According to r²SCAN+U, PdWO4 (Pnma, No. 62) has a magnetic moment of 0.00 μ_B/atom.
According to DFT (r2SCAN), KMgP7 (P3_1, No. 144) has a magnetic moment of 0.00 μ_B/atom.
According to DFT (r2SCAN), CsVN2 (Fd-3m) has a magnetic moment of 0.00 μ_B/atom.
At the r²SCAN+rVV10 level, TlMg2SbO6 (P-1) shows a magnetic moment of 0.00 μ_B/atom.
At the rev-vdW-DF2 level, BiTe4 (R-3m, No. 166) shows a magnetic moment of 0.00 μ_B/atom.
At the r²SCAN+U level, YNi2InO7 (Imma, No. 74) shows a magnetic moment of 0.00 μ_B/atom.
At the DFT (r2SCAN) level, KGeB6 (Cmce, No. 64) shows a magnetic moment of 0.00 μ_B/atom.
According to hybrid DFT (HSE06), Cs2ZnPb (P4_2/m, No. 84) has a magnetic moment of 0.00 μ_B/atom.
At the DFT (r2SCAN) level, Na5B6C6 (P-31m, No. 162) shows a magnetic moment of 0.00 μ_B/atom.
According to DFT (r2SCAN), HfSnGeO6 (Pna2_1, No. 33) has a magnetic moment of 0.00 μ_B/atom.
According to DFT (r2SCAN), BaLa2Sc2Ru2As2O5 (I4/mmm, No. 139) has a magnetic moment of 0.00 μ_B/atom.
According to r²SCAN+rVV10, HfNbRe2 (Fm-3m, No. 225) has a magnetic moment of 0.00 μ_B/atom.
According to r²SCAN+U, Ca9FeO10 (C2/m, No. 12) (remark: the magnetic order is undecided) has a magnetic moment of 0.20 μ_B/atom.
At the hybrid DFT (HSE06) level, SnGe2O6 (Pbcn, No. 60) shows a magnetic moment of 0.00 μ_B/atom.
At the optB86b-vdW level, In2SbTe4 (R-3m, No. 166) shows a magnetic moment of 0.00 μ_B/atom.
According to DFT (PBEsol), KZnGaAl2P4 (P3m1, No. 156) has a magnetic moment of 0.00 μ_B/atom.
According to DFT (r2SCAN), TlCuZn2O4 (I-42m) has a magnetic moment of 0.00 μ_B/atom.
According to r²SCAN+D4, Ta2C (R-3m) has a magnetic moment of 0.00 μ_B/atom.
According to r²SCAN+rVV10, Na6LiSc14As7S14 (P-3, No. 147) has a magnetic moment of 0.00 μ_B/atom.
At the DFT (r2SCAN) level, 9R-Si (R-3m) shows a magnetic moment of 0.00 μ_B/atom.
According to DFT (r2SCAN), pyrochlore yttrium dititanate has a magnetic moment of 0.00 μ_B/atom.
At the PBE0 level, Sr2Ta2O7 (Fd-3m) shows a magnetic moment of 0.00 μ_B/atom.
At the DFT (r2SCAN) level, Li2TlAl (F-43m) shows a magnetic moment of 0.00 μ_B/atom.
At the r²SCAN+U level, GdTiMoO6 (Pna2_1, No. 33) (remark: the magnetic order is undecided) shows a magnetic moment of 0.00 μ_B/atom.
According to DFT (r2SCAN), CaPtSi (P2_13, No. 198) has a magnetic moment of 0.00 μ_B/atom.
At the r²SCAN+rVV10 level, CdIn6Sb4Se4 (F-43m, No. 216) shows a magnetic moment of 0.00 μ_B/atom.
According to r²SCAN+U, WOF2 (I4/m) has a magnetic moment of 0.00 μ_B/atom.
At the r²SCAN+U level, K5Ni2O4F (I4/mmm, No. 139) shows a magnetic moment of 0.00 μ_B/atom.
According to r²SCAN+U, Ba4SrFeRu2O12 (Fmm2, No. 42) has a magnetic moment of 0.00 μ_B/atom.
At the hybrid DFT (HSE06) level, Al2GeO5 (I41/amd) shows a magnetic moment of 0.00 μ_B/atom.
At the DFT (r2SCAN) level, CaCoO3 (Pnma) shows a magnetic moment of 0.20 μ_B/atom.
At the DFT (r2SCAN) level, MgSn3Sb3As (Pm-3m, No. 221) shows a magnetic moment of 0.00 μ_B/atom.